Computed values

Experiment gives Ge1 In1 Te3 (R-3) a = 7.086, c = 21.206 Å (single crystal). r2SCAN+D3(BJ) predicts that Ge1 In1 Te3 [R$\bar{3}$] has a lattice parameter along the a axis of 7.144 angstrom, a lattice parameter c of 21.62 angstrom, a crystallographic density D$_{x}$ of 5.945 g/cm3, an avg. NN distance r$_{NN}$ of 2.629 angstrom and a Ge–neighbour distance averaged over the 4 closest atoms of 2.534 angstrom.
r2SCAN+D3(BJ) predicts that Ga4 S2 Se1 Te1 [Cm] (+1% (100) biaxial strain) has a lattice parameter along the a axis of 16.34 angstrom, a cell length b of 3.805 angstrom, a lattice parameter c of 6.542 angstrom, a crystallographic density D$_{x}$ of 4.511 g/cm3, an avg. NN distance r$_{NN}$ of 2.405 angstrom and a minimum first-shell distance around Te of 2.614 angstrom.
r2SCAN+D3(BJ) gives C2 Cl4 S2 [P2$_{1}$/c] (under 1.5 GPa) a lattice parameter along the a axis of 6.230 angstrom, a cell length b of 5.737 angstrom, a lattice parameter c of 8.945 angstrom, a crystallographic density D$_{x}$ of 2.415 g/cm3, an avg. NN distance r$_{NN}$ of 1.786 angstrom and a minimum first-shell distance around S of 1.817 angstrom.
DFT (PBEsol) predicts that Ba2 Ca1 Mg1 [Imm2] has a lattice parameter along the a axis of 6.124 angstrom, a cell length b of 6.118 angstrom, a lattice parameter c of 8.609 angstrom, a crystallographic density D$_{x}$ of 3.491 g/cm3, an avg. NN distance r$_{NN}$ of 3.739 angstrom and a Mg–neighbour distance averaged over the 8 closest atoms of 3.741 angstrom.
r2SCAN meta-GGA predicts that Mg2 O3 Zn1 [Cc] (-1.2% (001) biaxial strain) has a lattice parameter along the a axis of 5.514 angstrom, a cell length b of 9.539 angstrom, a lattice parameter c of 5.624 angstrom, a crystallographic density D$_{x}$ of 3.853 g/cm3, an avg. NN distance r$_{NN}$ of 1.957 angstrom and a minimum first-shell distance around Zn of 1.970 angstrom.
DFT (PBEsol) predicts that Y2O2Te [I4/mmm] (at 5 GPa) has a lattice parameter along the a axis of 3.836 angstrom, a lattice parameter c of 12.00 angstrom, a crystallographic density D$_{x}$ of 6.346 g/cm3, an avg. NN distance r$_{NN}$ of 2.426 angstrom, a minimum first-shell distance around O of 2.202 angstrom and a maximum first-shell O–neighbour separation r$_{max}$ of 2.202 angstrom.
r2SCAN meta-GGA predicts that Ba3CaSe4 [P4/mmm] (-3% uniaxial strain along [110]) has a lattice parameter along the a axis of 4.553 angstrom, a lattice parameter c of 13.00 angstrom, a crystallographic density D$_{x}$ of 4.735 g/cm3, an avg. NN distance r$_{NN}$ of 3.126 angstrom, a minimum first-shell distance around Ba of 3.160 angstrom and a maximum first-shell Ba–neighbour separation r$_{max}$ of 3.432 angstrom.
r2SCAN meta-GGA predicts that Al3 As1 P2 [I$\bar{4}$m2] (+1% (001) biaxial strain) has a lattice parameter along the a axis of 3.957 angstrom, a lattice parameter c of 16.45 angstrom, a crystallographic density D$_{x}$ of 2.809 g/cm3, an avg. NN distance r$_{NN}$ of 2.398 angstrom, a minimum first-shell distance around Al of 2.388 angstrom and a maximum first-shell Al–neighbour separation r$_{max}$ of 2.444 angstrom.